Q: What does HISS give for Ag3LiO2 (Amm2, orthorhombic) (remark: doubtful: the cell and its end members may not have kept one structure)?
A: The E_mix (ref. Li2O and Ag2O, both P42/mnm) is -26.92 meV/atom.